First-principles data

Calculations on B2 TiRe with PBEsol yield a magnetic moment per atom of 0.0 μB/atom.
With r²SCAN, we obtain for scandium cobalt boride (ScCo3B2) [P6/mmm, No. 191] a magnetic moment per atom of 0.0 μB/atom.
Calculations on Lu2MgTe4 [Fd-3m] with r²SCAN0 yield a magnetic moment per atom of 0.0 μB/atom.
With r²SCAN+rVV10, we obtain for SiClF3 (chlorotrifluorosilane) [Cmc2_1, No. 36] a magnetic moment per atom of 0.0 μB/atom.